{"formula": "Ca3Al2O6", "sg": "R-3m, No. 166", "xc": "r2SCAN+rVV10", "density [g/cm³]": 2.99, "energy above competing phases [meV/atom]": 109, "cohesive energy [eV/atom]": 6.08, "experimental value": "Ca3Al2O6 (Pa-3): density 3.038 g/cm³"}